Calculated properties

Q: What does LDA give for a substitutional Ge impurity at the Sb site (Ge$_\text{Sb}$) in ordered Cs$_{0.5}$Na$_{0.5}$CdSb [P$\bar{3}$m1] (1 in 8)?
A: The average DOS within approximately ±0.4 eV of the Fermi level is 0.300 states/eV per atom.